First-principles data

Y₃Sc₂Al₂N₇ (#12), substitutional O on the N site (O_N) (next to 3 Al and 3 Y), 1 in 21 by DFT-HSE06 (remark: doubtful: it includes the strain energy of another functional's geometry) => energy of substitution -2.94 eV
geikielite (magnesium metatitanate), substitutional Ga on the Mg site (Ga_Mg), 1 in 8 by DFT-PBEsol => energy of substitution 3.32 eV
LaAl₃Ge₂ (#194), substitutional Zn on the Al site (Zn_Al) (7-fold site), 1 in 18 by PET-OMat-S (machine-learned potential) => energy of substitution -0.01 eV
Y₄AgSeS₂ (#10), substitutional Te on the S site (Te_S) (site 2 of 2), 1 in 8 by DFT-r2SCAN => energy of substitution 1.71 eV
CaCuO2 (P4/mmm), Co substituting for Cu, 1 in 8 by DFT-r2SCAN (remark: doubtful) => energy of substitution -0.78 eV
Y8Ge5S (I-4), Al substituting for Ge (site 2 of 2), 1 in 10 by SevenNet-0 (machine-learned potential) => energy of substitution 1.45 eV
Ba₃Ti₄O₉ (#166), substitutional Na on the Ba site (Na_Ba) (12-fold site), 1 in 6 by DFT-r2SCAN => energy of substitution 1.49 eV
Y₂Ni₄AlSi₃ (#21), substitutional Bi on the Si site (Bi_Si) (4-fold site), 1 in 9 by DFT-r2SCAN => energy of substitution 1.88 eV
BaTaRuAs₂ (#119), substitutional Sn on the As site (Sn_As), 1 in 10 by r²SCAN+SOC (remark: doubtful: it includes the strain energy of another functional's geometry) => energy of substitution 1.61 eV
rock-salt PbSe (Fm-3m), Ca substituting for Pb, 1 in 16 by DFT-r2SCAN => energy of substitution -3.16 eV
Rh₂CuSi (#225), substitutional Pd on the Rh site (Pd_Rh), 1 in 16 by DFT-PBEsol => energy of substitution 0.11 eV
ordered Cd₀.₂Hg₀.₈Se₀.₄Te₀.₆ (#22), substitutional Sb on the Te site (Sb_Te) (next to 4 Hg), 1 in 9 by DFT-HSE06 (remark: doubtful: it includes the strain energy of another functional's geometry) => energy of substitution 1.36 eV